First-principles data

Compound  Space group  System  Functional  Computed Eg [eV]
CdS2Zn  P63mc  +2% biaxial strain in the (10-10) plane  GW (G0W0 from PBE)  2.1